orthorhombic Cs2MgTe2 (No. 72) by r²SCAN+rVV10 -> mean Bader charge (Cs) 0.76 e, mean Bader charge (Mg) 1.59 e, mean Bader charge (Te) -1.56 e
monoclinic La4BiSeS2 (No. 10) by r²SCAN+rVV10 -> mean Bader charge (La) 1.55 e, mean Bader charge (Bi) -1.57 e, mean Bader charge (Se) -1.45 e, mean Bader charge (S) -1.59 e
PaIrAl (P-62m) by DFT (r2SCAN) -> mean Bader charge (Pa) 1.57 e, mean Bader charge (Ir) -3.06 e, mean Bader charge (Al) 1.49 e
BaPdAg (P-6m2) by DFT (r2SCAN) -> mean Bader charge (Ba) 1.30 e, mean Bader charge (Pd) -0.82 e, mean Bader charge (Ag) -0.48 e
monoclinic CaLa5Ir4 (No. 12) by DFT (r2SCAN) -> mean Bader charge (Ca) 1.32 e, mean Bader charge (La) 1.28 e, mean Bader charge (Ir) -1.94 e
hexagonal YPtP (No. 194) by DFT (r2SCAN) -> mean Bader charge (Y) 1.86 e, mean Bader charge (Pt) -1.16 e, mean Bader charge (P) -0.71 e
trigonal K3LiCu2F9 (No. 164) by DFT (r2SCAN) -> mean Bader charge (K) 0.89 e, mean Bader charge (Li) 0.92 e, mean Bader charge (Cu) 1.59 e, mean Bader charge (F) -0.75 e
BN2H7 (Pbcn) by r²SCAN+rVV10 -> mean Bader charge (B) 1.93 e, mean Bader charge (N) -0.87 e, mean Bader charge (H) -0.03 e
tetragonal SrRu2Ge2 (No. 139) by DFT (r2SCAN) -> mean Bader charge (Sr) 1.41 e, mean Bader charge (Ru) -0.54 e, mean Bader charge (Ge) -0.17 e
orthorhombic Ca3Rh2Ge2 (No. 57) by DFT (r2SCAN) -> mean Bader charge (Ca) 1.35 e, mean Bader charge (Rh) -1.18 e, mean Bader charge (Ge) -0.84 e
LaPtBi2 (P4/nmm) by r²SCAN+rVV10 -> mean Bader charge (La) 1.52 e, mean Bader charge (Pt) -1.00 e, mean Bader charge (Bi) -0.26 e
rhombohedral La2Rh3Ga (No. 166) by DFT (r2SCAN) -> mean Bader charge (La) 1.30 e, mean Bader charge (Rh) -0.90 e, mean Bader charge (Ga) 0.10 e
monoclinic Ni5P (No. 12) by DFT (r2SCAN) -> mean Bader charge (Ni) 0.05 e, mean Bader charge (P) -0.24 e
trigonal Rb2LiRhH6 (No. 164) by DFT (r2SCAN) -> mean Bader charge (Rb) 0.82 e, mean Bader charge (Li) 0.87 e, mean Bader charge (Rh) 0.09 e, mean Bader charge (H) -0.43 e
triclinic Ba5La3Ga4O16 (No. 1) by DFT (r2SCAN) -> mean Bader charge (Ba) 1.57 e, mean Bader charge (La) 2.17 e, mean Bader charge (Ga) 1.83 e, mean Bader charge (O) -1.36 e
SrHg2Sn2 (C2/m) by DFT (r2SCAN) -> mean Bader charge (Sr) 1.43 e, mean Bader charge (Hg) -0.55 e, mean Bader charge (Sn) -0.16 e
Li3RhH4 (Cmcm) by DFT (r2SCAN) -> mean Bader charge (Li) 0.88 e, mean Bader charge (Rh) -0.54 e, mean Bader charge (H) -0.52 e
orthorhombic Ba2Ag5Al5 (No. 38) by DFT (r2SCAN) -> mean Bader charge (Ba) 1.24 e, mean Bader charge (Ag) -1.24 e, mean Bader charge (Al) 0.74 e
rhombohedral Ca4TiTa3N8 (No. 166) by DFT (r2SCAN) -> mean Bader charge (Ca) 1.37 e, mean Bader charge (Ti) 1.94 e, mean Bader charge (Ta) 2.37 e, mean Bader charge (N) -1.82 e
monoclinic Rb2Ag3Cl5 (No. 12) by r²SCAN+rVV10 -> mean Bader charge (Rb) 0.86 e, mean Bader charge (Ag) 0.55 e, mean Bader charge (Cl) -0.68 e
CeHg2I8 (C2/m) by r²SCAN+rVV10 -> mean Bader charge (Ce) 1.85 e, mean Bader charge (Hg) 0.42 e, mean Bader charge (I) -0.34 e
monoclinic RaPd2S4 (No. 11) by DFT (r2SCAN) -> mean Bader charge (Ra) 1.56 e, mean Bader charge (Pd) 0.33 e, mean Bader charge (S) -0.55 e
hexagonal Zr5Pb3P (No. 193) by DFT (r2SCAN) -> mean Bader charge (Zr) 1.24 e, mean Bader charge (Pb) -1.51 e, mean Bader charge (P) -1.68 e
rhombohedral MgZn3(CO3)4 (No. 148) by DFT (r2SCAN) -> mean Bader charge (Mg) 1.78 e, mean Bader charge (Zn) 1.45 e, mean Bader charge (C) 2.38 e, mean Bader charge (O) -1.31 e